First-principles data

[hybrid DFT (HSE06)] magnesium aluminum oxide spinel (Fd3̄m), Zn-on-Al substitution (ZnAl), μi = μi(pure element) for every species (remark: a lower state may be missing; not checked against measurements): formation energy with the Fermi level at midgap = 4.64 eV, favoured charge state with the Fermi energy at the middle of the band gap = -1 e, E_form at the VBM (q = +1) = 6.09 eV, E_form at the VBM (q = 0) = 6.83 eV, E_form at the VBM (q = -1) = 8.23 eV
[rev-vdW-DF2 with HSE06 band edges] monoclinic Al₃YN₄ (Cm), Rh-on-Al substitution (RhAl), ordered alloy, Wyckoff position 2a, coordinated by 4 N at an average distance of 1.95 Å, chemical potentials referenced to the elemental phases (remark: not checked against measurements): formation energy with the Fermi level at midgap = 5.47 eV, favoured charge state with the Fermi energy at the middle of the band gap = 0.00 e
[hybrid DFT (HSE06)] Bi3SbTe6 (R-3m), Si on Te's site, an ordered alloy, on the 6c site with 3 Bi neighbours at a mean 3.07 Å, with the pure elements as reservoirs (remark: not checked against measurements): formation energy with the Fermi level at midgap = 2.24 eV, favoured charge state with the Fermi energy at the middle of the band gap = -2 e, E_form at the VBM (q = +4) = 1.39 eV, E_form at the VBM (q = 0) = 2.25 eV, E_form at the VBM (q = -2) = 2.96 eV
[rev-vdW-DF2 with HSE06 band edges] wurtzite CdSe (P63mc), Nb on Cd's site, with the pure elements as reservoirs (remark: not checked against measurements): formation energy with the Fermi level at midgap = 0.98 eV, favoured charge state with the Fermi energy at the middle of the band gap = 2 e
[rev-vdW-DF2 with HSE06 band edges] zinc-blende ZnS, Na interstitial (Naᵢ), μi = μi(pure element) for every species (remark: a lower state may be missing; not checked against measurements): formation energy with the Fermi level at midgap = 0.48 eV, favoured charge state with the Fermi energy at the middle of the band gap = 1 e
[hybrid DFT (HSE06)] germanium-I, substitutional Nb dopant (NbGe), μi = μi(pure element) for every species (remark: an unsure finite-size correction; a hybrid suits this metal reservoir poorly; not checked against measurements): formation energy with the Fermi level at midgap = 2.60 eV, favoured charge state with the Fermi energy at the middle of the band gap = -1 e, E_form at the VBM (q = 0) = 2.81 eV, E_form at the VBM (q = -1) = 2.98 eV
[hybrid DFT (HSE06)] cubic AlGa₃P₄ (P4̄3m), Ba-on-Al substitution (BaAl), ordered alloy, chemical potentials referenced to the elemental phases (remark: not checked against measurements): formation energy with the Fermi level at midgap = 3.02 eV, favoured charge state with the Fermi energy at the middle of the band gap = -1 e, E_form at the VBM (q = +1) = 2.90 eV, E_form at the VBM (q = 0) = 3.29 eV, E_form at the VBM (q = -1) = 4.17 eV
[hybrid DFT (HSE06)] cubic Zn₃MgSe₄ (P4̄3m), Cu-on-Zn substitution (CuZn), ordered alloy, chemical potentials referenced to the elemental phases (remark: not checked against measurements): formation energy with the Fermi level at midgap = 1.47 eV, favoured charge state with the Fermi energy at the middle of the band gap = -1 e, E_form at the VBM (q = 0) = 1.91 eV, E_form at the VBM (q = -1) = 2.79 eV
[r2SCAN with HSE06 band edges] Si2CN4 (Aea2), Sb on C's site, with the pure elements as reservoirs (remark: not converged with the cell's size; not checked against measurements): formation energy with the Fermi level at midgap = 3.00 eV, favoured charge state with the Fermi energy at the middle of the band gap = -1 e
[r2SCAN+rVV10 with HSE06 band edges] wurtzite CdS (P63mc), Bi on Cd's site, with the pure elements as reservoirs (remark: not checked against measurements): formation energy with the Fermi level at midgap = 1.30 eV, favoured charge state with the Fermi energy at the middle of the band gap = 1 e
[rev-vdW-DF2 with HSE06 band edges] cristobalite-like GeSe2 (I-42d), interstitial Pt, with the pure elements as reservoirs (remark: a lower state may be missing; not checked against measurements): formation energy with the Fermi level at midgap = 0.55 eV, favoured charge state with the Fermi energy at the middle of the band gap = 0.00 e
[rev-vdW-DF2 with HSE06 band edges] tetragonal ZnMgSe₂ (P4̄m2), Mo-on-Mg substitution (MoMg), ordered alloy, chemical potentials referenced to the elemental phases (remark: not checked against measurements): formation energy with the Fermi level at midgap = 4.43 eV, favoured charge state with the Fermi energy at the middle of the band gap = 1 e
[r2SCAN with HSE06 band edges] luzonite Ga3AlAs4 (P-43m), Pt on Al's site, an ordered alloy, with the pure elements as reservoirs (remark: a lower state may be missing; not checked against measurements): formation energy with the Fermi level at midgap = 2.38 eV, favoured charge state with the Fermi energy at the middle of the band gap = 0.00 e
[r2SCAN with HSE06 band edges] cubic Zn₇MgSe₈ (F4̄3m), Hf-on-Zn substitution (HfZn), at the 4b lattice site of an ordered alloy, with 4 selenium neighbours averaging 2.47 Å from the site, atoms exchanged with the pure elemental phases (remark: a lower state may be missing; not checked against measurements): formation energy with the Fermi level at midgap = -0.06 eV, favoured charge state with the Fermi energy at the middle of the band gap = 2 e
[rev-vdW-DF2 with HSE06 band edges] monoclinic BiSbTe₃ (P2/m), Si-on-Te substitution (SiTe), ordered-alloy host, defect on the 2n position with 1 Sb and 2 Bi neighbours (mean distance 3.04 Å), pure elements as chemical-potential references, Δμ = 0 (remark: an unsure finite-size correction; not checked against measurements): formation energy with the Fermi level at midgap = 1.71 eV, favoured charge state with the Fermi energy at the middle of the band gap = -2 e
[r2SCAN with HSE06 band edges] C-type scandia, N interstitial (Nᵢ), growth conditions chosen to minimise the dopant's formation energy, N chemical potential -1.03 eV referenced to the element (remark: a lower state may be missing; not checked against measurements): formation energy with the Fermi level at midgap = 5.34 eV
[rev-vdW-DF2 with HSE06 band edges] InAl3As4 (P-43m), Se on As's site, an ordered alloy, with the pure elements as reservoirs (remark: not checked against measurements): formation energy with the Fermi level at midgap = -0.23 eV, favoured charge state with the Fermi energy at the middle of the band gap = 1 e
[rev-vdW-DF2 with HSE06 band edges] rhombohedral bismuth(III) telluride (R3̄m), Au-on-Bi substitution (AuBi), μi = μi(pure element) for every species (remark: not checked against measurements): formation energy with the Fermi level at midgap = 1.22 eV, favoured charge state with the Fermi energy at the middle of the band gap = -2 e
[rev-vdW-DF2 with HSE06 band edges] cubic Zn₄SeS₃ (P4̄3m), H-on-Se substitution (HSe), ordered alloy, chemical potentials referenced to the elemental phases (remark: not checked against measurements): formation energy with the Fermi level at midgap = 2.82 eV, favoured charge state with the Fermi energy at the middle of the band gap = 1 e
[r2SCAN+rVV10 with HSE06 band edges] rock-salt PbSe (Fm-3m), interstitial Cl, with the pure elements as reservoirs (remark: a lower state may be missing; not checked against measurements): formation energy with the Fermi level at midgap = 0.64 eV, favoured charge state with the Fermi energy at the middle of the band gap = -1 e
[hybrid DFT (HSE06)] Ge4SeS3 (P-1), Si on Se's site, an ordered alloy, with the pure elements as reservoirs (remark: not checked against measurements): formation energy with the Fermi level at midgap = 2.31 eV, favoured charge state with the Fermi energy at the middle of the band gap = -2 e, E_form at the VBM (q = +4) = 1.63 eV, E_form at the VBM (q = +2) = 1.90 eV, E_form at the VBM (q = +1) = 2.23 eV, E_form at the VBM (q = 0) = 2.62 eV
[hybrid DFT (HSE06)] triclinic Ge₄Se₃S (P1̄), Sn-on-Se substitution (SnSe), ordered alloy, Wyckoff site 2i with 3 Ge neighbors at an average distance of 2.57 Å, chemical potentials of the pure elements (remark: not checked against measurements): formation energy with the Fermi level at midgap = 2.23 eV, favoured charge state with the Fermi energy at the middle of the band gap = 0.00 e, E_form at the VBM (q = +4) = 0.96 eV, E_form at the VBM (q = +2) = 1.57 eV, E_form at the VBM (q = 0) = 2.23 eV
[rev-vdW-DF2 with HSE06 band edges] A-lanthana, Mg-on-La substitution (MgLa), μi = μi(pure element) for every species (remark: not checked against measurements): formation energy with the Fermi level at midgap = 3.07 eV, favoured charge state with the Fermi energy at the middle of the band gap = -1 e
[hybrid DFT (HSE06)] orthorhombic ZnMgO₂ (Pmc2₁), H interstitial (Hᵢ), ordered alloy, chemical potentials referenced to the elemental phases (remark: a lower state may be missing; not checked against measurements): formation energy with the Fermi level at midgap = -0.21 eV, favoured charge state with the Fermi energy at the middle of the band gap = 1 e, E_form at the VBM (q = +1) = -2.14 eV